DFT results

clean (0001) surface of cobalt, Al atom (in AlCl2; bonded to 2 Cl, and to 3 Co of the surface) of the adsorbed product of the step AlCl3 → AlCl2* + Cl*, coverage 1.19 × 10¹⁴ cm⁻² by RPBE ΔSCF on r²SCAN+rVV10 geometries (remark: its lab check passed, but had no case like this; its calibration, in a metal, may not carry over; the product may have lower forms) -> core-level Al 2p3/2 binding energy (from the Fermi level, calibrated to one measured line) 73.44 eV